Calculated properties

Q: What does SevenNet-0 (machine-learned potential) give for V3PdAu [Fmm2]?
A: The max. Γ phonon freq. (computed cell) is 402.4 1/cm.

Task: estimate the DFT (r2SCAN) result for La2YScO6 [R3].
Answer: formation enthalpy -3.71 eV atom⁻¹

Q: What does sX-LDA give for Cd2Hg2SSeTe2 [Cmm2]?
A: The theoretical Eg (direct) is 0.312 eV.

Q: What does hybrid DFT (HSE06) give for Hf2PdAg3 [P4mm]?
A: The DOS within ~0.2 eV of EF is 0.365 states/eV per atom.

Q: What does DFT (PBEsol) give for V3Au [Cmmm]?
A: The e-ph coupling constant is 0.854 and the electronic mean free path ℓ at 300 K is 2.731 nm.

Q: What does MACE-MPA-0 (machine-learned potential) give for Ti4GaC2S [P-6m2]?
A: The B0 is 159 GPa.

Task: estimate the DFT (r2SCAN) result for Ru2Al [P-3m1] (remark: not the ground state; doubtful: it includes the strain energy of another functional's geometry).
Answer: formation enthalpy -0.36 eV atom⁻¹

Task: estimate the OFR2 result for Pd2CuSn2 [C2/m].
Answer: DOS within ~0.4 eV of EF 0.290 states/eV per atom

Q: What does DFT (PBEsol) give for Au2InGaTe4 [I-42m]?
A: The C44 is 23.90 GPa, the Poisson's ratio νH in the Hill approximation is 0.359, the polycrystalline longitudinal sound velocity is 3.188 km/s, the polycrystalline shear wave velocity is 1.496 km/s and the Debye temperature from elastic constants is 159.4 K.

Q: What does DFT (PBEsol) give for SrNbNO2 [I4cm] (+0.5% uniaxial strain along [110]) (remark: without LO-TO splitting)?
A: The highest-frequency Γ mode without LO–TO splitting is 903 1/cm.

Task: estimate the PET-OMat-S (machine-learned potential) result for RhNiCuIn [F-43m].
Answer: lowest zone-center optical phonon frequency (negative if imaginary) 153.5 1/cm

Task: estimate the EAM (force field) result for Ta4W [R-3m] (-4.5% uniaxial strain along [11-20]).
Answer: energy difference ΔE with respect to the unstrained lattice 25.12 meV/atom and uniaxial stress (+ tensile, − compressive) -9.780 GPa

Q: What does DFT (r2SCAN) give for Ca2SnGeSe4 [P2/m] (-2.25% biaxial strain in the (001) plane)?
A: The lowest zone-center optical phonon frequency (negative if imaginary) is -28.65 1/cm, the average electronic part of the relative permittivity is 9.201 and the directionally averaged long-wavelength refractive index is 3.033.

Task: estimate the PBEsol+D3(BJ) result for KCdSbI5Br [P1] (remark: doubtful: it includes the strain energy of another functional's geometry).
Answer: formation enthalpy -1.03 eV atom⁻¹

Task: estimate the r2SCAN+rVV10 result for MgLa2Al [P4/mmm].
Answer: theoretical bandgap 0.00 eV

Q: What does BEEF-vdW give for CoTe5 [P2/m] (at 1 GPa) (remark: without LO-TO splitting)?
A: The highest-frequency Γ mode without LO–TO splitting is 206 1/cm.

Q: What does hybrid DFT (HSE06) give for RbCsS [P4/nmm]?
A: The volume is 40.4 Å³/atom.

Task: estimate the hybrid DFT (HSE06) result for Na2CdSnS3Se [Cm].
Answer: max. Γ phonon freq. (computed cell) 344.2 1/cm

Task: estimate the PET-MAD-S 1.6 (machine-learned potential) result for FrRb2Ag3Bi2 [R-3m].
Answer: B0 17 GPa

Task: estimate the r2SCAN+rVV10 result for La2Ni2ON3 [Fmmm].
Answer: DOS within ~0.4 eV of EF 0.671 states/eV per atom

Task: estimate the hybrid DFT (HSE06) result for Nb4Co5Ir3 [P2/m] (remark: doubtful: the cell and its end members may not have kept one structure).
Answer: alloy formation enthalpy from the Fd-3m parent compounds NbCo2 and NbIr2 -454.1 meV/atom

Q: What does DFT (PBEsol) give for La2SbTe [R3m]?
A: The bulk resistivity at room temperature is 61.2 micro-ohm cm.

Q: What does MACE-MPA-0 (machine-learned potential) give for LuWO4 [Cmmm]?
A: The volume is 13.1 Å³/atom.

Q: What does DFT (r2SCAN) give for AlP [P42/mnm] (-3% biaxial strain in the (100) plane)?
A: The volume is 20.8 Å³/atom.

Task: estimate the DFT (LDA) result for AgGa2AsS2 [I-4m2] (at 1 GPa) (remark: doubtful: the gap is so narrow that the bands may be crossed or inverted).
Answer: theoretical Eg (direct) 0.104 eV

Q: What does DFT (PBEsol) give for Ru4CuAl5 [P4/mmm]?
A: The B0 is 197 GPa.

Task: estimate the DFT (r2SCAN) result for CaReBr5Cl [P1] (on the lattice of CaMnBr5Cl).
Answer: largest on-site spin moment 2.065 μB

Q: What does DFT (PBEsol) give for CdZn3Se2Te2 [Pm] (-3.6% biaxial strain in the (010) plane, other dimensions held)?
A: The theoretical Eg (direct) is 0.661 eV.

Q: What does DFT (LDA) give for In2Al2As3P [Amm2]?
A: The formation enthalpy is -0.36 eV atom⁻¹.

Task: estimate the hybrid DFT (HSE06) result for Li4RaSb2 [R-3m] (-1% biaxial strain in the (0001) plane).
Answer: theoretical bandgap 0.95 eV

Task: estimate the DFT (PBEsol) result for BaCa2Br6 [P-31m] (-1.2% uniaxial strain along [0001]).
Answer: volume 35.5 Å³/atom

Q: What does DFT (PBEsol) give for Mo2AlNi [Cmmm] (remark: without LO-TO splitting)?
A: The highest-frequency Γ mode without LO–TO splitting is 389 1/cm.